{"formula": "hafnon (hafnium silicate)", "case": "Si_Hf–N_O pair, q = +1", "xc": "r²SCAN", "remark": "such values missed their lab check, which had only other elements", "initial-state Hf 4f BE shift vs. pristine bulk (one atom, 3.0 Å from defect center) [eV]": 0.21, "initial-state Hf 4f BE shift vs. pristine bulk (one atom, 5.6 Å from defect center) [eV]": 0.66}